DFT results

Within hybrid DFT (HSE06), Ga$_{2}$AsPSe$_{6}$Te$_{2}$ in P1, #1 is found to have a calculated VBM–CBM gap of 1.14 eV.